First-principles data

triclinic ordered Sc$_{0.25}$Ga$_{0.25}$In$_{0.25}$Al$_{0.25}$N (space group P1), 2/2 SL / PBEsol / median energy of optical transitions 6.152 eV
MgMnSe2 (space group P4/nmm), 2 + 2 superlattice / PBEsol (remark: not the ground state) / net magnetization 1.21 Bohr magnetons per atom
monoclinic HfTiWAl$_2$Ga (space group P2/m), 2/2 SL / PBEsol / DOS within ~0.4 eV of E$_F$ 0.662 states/eV per atom / polycrystalline shear modulus in the Voigt-Reuss-Hill approximation 95.53 GPa / E$_{Hill}$ 236.5 GPa / polycrystalline Poisson's ratio ν (Hill average) 0.238 / longitudinal wave velocity of the polycrystalline aggregate 5.558 km/s / polycrystalline transverse sound velocity 3.260 km/s
tetragonal ordered Ba$_{0.5}$Sr$_{0.5}$MgCoGa$_2$ (space group P4/mmm), 2/2 SL / PBEsol / density 5.392 g/cm³ / avg. NN distance r$_{NN}$ 2.525 Å / cell length a 4.628 Å / unit cell dimension c 19.27 Å / Ba–neighbour distance averaged over the 12 closest atoms 3.332 Å / Sr–neighbour distance averaged over the 12 closest atoms 3.304 Å
VWIr4 (space group P2/m), 1 + 1 superlattice / PET-OMAD-S (machine-learned potential) / polycrystalline shear modulus in the Voigt-Reuss-Hill approximation 132.5 GPa / E$_{Hill}$ 348.6 GPa / polycrystalline Poisson's ratio ν (Hill average) 0.316 / longitudinal wave velocity of the polycrystalline aggregate 4.988 km/s / polycrystalline transverse sound velocity 2.589 km/s / elastic Debye temperature θ$_D$ 357.5 K
tetragonal In$_2$BPBi$_2$ (space group I-4m2) / PET-OMAD-S (machine-learned potential) / average volume per atom 27.4 Å^3/atom
monoclinic Ni$_4$In$_3$Sn$_3$ (space group P2/c), 2/2 SL / PET-OMat-S (machine-learned potential) / bulk modulus B 89 GPa
tetragonal Sc$_2$Rh$_4$Ni$_2$BC (space group P4/mmm), 1/1 SL / PBEsol (remark: doubtful: the average over energy may be far from the value at the Fermi level itself, and can even change the other way) / DOS within ~0.4 eV of E$_F$ 0.477 states/eV per atom